DFT results

## Zr$_5$CSb$_3$ (P6$_3$/mcm)
PBEsol results
V/N: 19 Å3/atom

## Sc$_{11}$Te$_{16}$ (C2/m)
r2SCAN+rVV10 results
V/N: 29 Å3/atom

## V$_3$Mg$_4$AgO$_{12}$ (I-42d)
r2SCAN results
V/N: 11 Å3/atom

## HeTi$_8$O$_{16}$ (Cm)
r2SCAN results
V/N: 11 Å3/atom

## Hf$_4$PtNa$_4$N$_6$ (P2/m)
r2SCAN results
V/N: 15 Å3/atom

## Al$_2$Ga$_7$Ti$_8$Li$_2$Na (P4/nmm)
r2SCAN+rVV10 results
V/N: 17 Å3/atom

## In2GaAl9Sb12 (Pm)
r2SCAN+rVV10 results
V/N: 30 Å3/atom

## SrV11As8O35 (P4)
r2SCAN+U results
V/N: 14 Å3/atom

## Zr2N (I41/amd)
r2SCAN results
V/N: 16 Å3/atom

## Ga$_6$La (P4/nbm), no spin
r2SCAN results
V/N: 20 Å3/atom

## LiHf2S3 (Fddd)
r2SCAN results
V/N: 17 Å3/atom

## Cr$_5$Bi$_2$O$_{18}$ (P1)
r2SCAN+rVV10 results
V/N: 15 Å3/atom

## PtNa$_2$Se$_2$ (Cmc2$_1$)
r2SCAN results
V/N: 22 Å3/atom

## CoFe$_2$NbTiSi (Cmc2$_1$)
r2SCAN results
V/N: 13 Å3/atom

## V$_3$RbO$_8$ (P2$_1$/m)
r2SCAN+rVV10 results
V/N: 13 Å3/atom

## Rb$_{11}$SbTe$_4$ (I4/m)
HSE06+D3 results
V/N: 45 Å3/atom